| Crystal | Symmetry | Functional | Result |
|---|---|---|---|
| Rb2US2Cl4 | No. 12 | r2SCAN+rVV10 | band centre from the valence band top (filled shells, S 3p) -0.83 eV; electrons per atom (filled shells, Cl 3p) 5.4; band centre from the valence band top (filled shells, Cl 3p) -2.37 eV |
| AgIn5Te4Se4 | No. 111 | r2SCAN+rVV10 | band centre from the valence band top (filled shells, Te 5s) -10.96 eV; electrons per atom (filled shells, Te 5p) 4.4; band centre from the valence band top (filled shells, Te 5p) -2.38 eV; electrons per atom (filled shells, Se 4p) 4.5; band centre from the valence band top (filled shells, Se 4p) -3.34 eV |
| vacancy-ordered double perovskite Cs2SnCl6 | - | r2SCAN+rVV10 | band centre from the valence band top (filled shells, Cl 3p) -1.12 eV |
| K2SnBr6 | No. 128 | r2SCAN+rVV10 | band centre from the valence band top (filled shells, Br 4p) -1.27 eV |
| Rb2USe2S2 | No. 71 | r2SCAN+rVV10 | band centre from the valence band top (filled shells, Se 4p) -1.89 eV; electrons per atom (filled shells, S 3p) 4.5; band centre from the valence band top (filled shells, S 3p) -1.77 eV |
| LiCuGa2S4 | No. 82 | r2SCAN | band centre from the valence band top (filled shells, S 3p) -3.39 eV |
| InTeCl | No. 14 | r2SCAN+rVV10 | band centre from the valence band top (filled shells, Te 5p) -1.77 eV; electrons per atom (filled shells, Cl 3p) 5.5; band centre from the valence band top (filled shells, Cl 3p) -2.45 eV |
| Ba3NpS6 | No. 167 | r2SCAN+rVV10 | band centre from the valence band top (filled shells, S 3p) -1.61 eV |
| K3TlIn2Br6 | No. 12 | r2SCAN+rVV10 | band centre from the valence band top (filled shells, In 5s) -2.15 eV; electrons per atom (filled shells, In 5p) 0.8; electrons per atom (filled shells, Br 4p) 5.6; band centre from the valence band top (filled shells, Br 4p) -1.99 eV |
| Ca3Pa2MgAs6 | No. 12 | r2SCAN+rVV10 | band centre from the valence band top (filled shells, As 4p) -1.35 eV |
| RbY2AgS4 | Cmcm | r2SCAN+rVV10 | band centre from the valence band top (filled shells, S 3p) -2.40 eV |
| CsTlHgCl4 | No. 11 | r2SCAN+rVV10 | band centre from the valence band top (filled shells, Hg 5d) -5.59 eV; electrons per atom (filled shells, Cl 3p) 5.6; band centre from the valence band top (filled shells, Cl 3p) -1.53 eV |
| CaLuCuSe2S | No. 63 | r2SCAN | band centre from the valence band top (filled shells, Se 4p) -2.79 eV; electrons per atom (filled shells, S 3p) 5.0; band centre from the valence band top (filled shells, S 3p) -3.72 eV |
| LiAgPbCl6 | No. 163 | r2SCAN+rVV10 | band centre from the valence band top (filled shells, Cl 3p) -2.30 eV |
| CaYAuTe2Se | No. 63 | r2SCAN+rVV10 | band centre from the valence band top (filled shells, Te 5p) -2.64 eV; electrons per atom (filled shells, Se 4p) 4.9; band centre from the valence band top (filled shells, Se 4p) -3.40 eV |
| Ra3MnPaS6 | No. 167 | r2SCAN+rVV10 | band centre from the valence band top (filled shells, S 3p) -3.39 eV |
| K2Cu2ThS4 | No. 12 | r2SCAN | band centre from the valence band top (filled shells, Th 5f) -2.09 eV; electrons per atom (filled shells, S 3p) 4.9; band centre from the valence band top (filled shells, S 3p) -3.26 eV |
| Cu2HgGeTeS3 | Cm | r2SCAN | band centre from the valence band top (filled shells, S 3p) -4.11 eV |
| RbSmTe2 | R-3m | r2SCAN+rVV10 | band centre from the valence band top (filled shells, Te 5p) -1.58 eV |
| Rb3CeBi3S8 | R-3m | r2SCAN+rVV10 | band centre from the valence band top (filled shells, Bi 6s) -9.45 eV; electrons per atom (filled shells, Bi 6p) 2.1; electrons per atom (filled shells, S 3p) 4.8; band centre from the valence band top (filled shells, S 3p) -1.60 eV |
| ordered Cs0.5Rb0.5YbP | No. 99 | r2SCAN+rVV10 | band centre from the valence band top (filled shells, Yb 4f) -0.09 eV; electrons per atom (filled shells, P 3p) 4.2; band centre from the valence band top (filled shells, P 3p) -2.67 eV |
| GeAsTe | No. 52 | r2SCAN+rVV10 | band centre from the valence band top (filled shells, As 4p) -2.82 eV; electrons per atom (filled shells, Te 5s) 1.8; band centre from the valence band top (filled shells, Te 5s) -10.57 eV; electrons per atom (filled shells, Te 5p) 4.2; band centre from the valence band top (filled shells, Te 5p) -2.15 eV |
| Cs2TlTiCl6 | P-1 | r2SCAN+U+rVV10 | band centre from the valence band top (filled shells, Ti 3d) -2.53 eV; electrons per atom (filled shells, Cl 3p) 5.6; band centre from the valence band top (filled shells, Cl 3p) -2.98 eV |
| Ag2PuI6 | R3 | r2SCAN+rVV10 | band centre from the valence band top (filled shells, I 5p) -2.06 eV |